Calculated properties

DFT (PBEsol) run on NiMoV2 (P4/mmm) finished: mean atomic volume = 12.9 Å3/atom
r2SCAN meta-GGA run on AgRhTi4 (P4/mmm) finished: mean atomic volume = 16.2 Å3/atom